PBEsol predicts that FeNi7 (Cmmm) (+1.2% uniaxial strain along [001]) has a total magnetic moment per atom of 0.9 μB/atom.
HSE06@PBE gives tetragonal SnMgS2 (P4/nmm, No. 129) a theoretical Eg^dir of 1.693 eV.